DFT results

Compound & Theory & Remark & Thermochemical onset at 0 K [eV] \\
\hline
CO⁺ + Cr(C6H6)(CO) + 2e⁻ fragmentation channel of gas-phase Cr(C6H6)(CO)2 under electron impact & r2SCAN-D4//ωB97X-D3(BJ) & not checked against measurements; a ground state's spin is unsure & 15.71 \\